Compound  Symmetry  Method  Formation energy [eV per atom]
Mg2Pt2Sn  P-3m1  DFT-PBE  -0.65